We ran MACE-MPA-0 (machine-learned potential) on BaMg2PtAg [Fmm2, No. 42] and found that its cell volume per atom is 25.1 A^3/atom.